According to CCSD(T)//ωB97X-D3(BJ), gaseous SiMe(OMe)2 (name: dimethoxo(methyl)silicon) (remark: not checked against measurements) has a vertical ionization energy of 7.39 eV, an adiabatic ionization energy of 5.92 eV, a vertical electron affinity of 0.50 eV, an adiabatic electron affinity of 1.18 eV and an anion vertical detachment energy of 1.92 eV.

At the r2SCAN meta-GGA level, a Zn atom (neighbours O at 1.92, 2.01, 2.04 and 2.05 Å; nearest metal Ga at 2.81 Å; 2.71 Å from the defect) at an O vacancy holding one H (charge 0; as H on metal; the missing O was bonded to 1 Ga and 2 Zn; nearest metals Zn at 1.8 Å, Zn at 2.1 Å, Zn at 2.7 Å, Zn at 2.8 Å and Ga at 2.8 Å) in non-crystalline Ga-Zn oxide of metal composition Ga:Zn = 1:5 (remark: not checked against measurements; a learned potential made the glass; the structure isn't a minimum in HSE06; the isotropic part lacks core polarization; this form is never the stable one in HSE06) shows an isotropic ⁶⁷Zn hyperfine coupling of 11.1 MHz, a principal ⁶⁷Zn hyperfine value (smallest in size) of 10.1 MHz, a principal ⁶⁷Zn hyperfine value (middle in size) of 11.2 MHz and a principal ⁶⁷Zn hyperfine value (largest in size) of 12.1 MHz.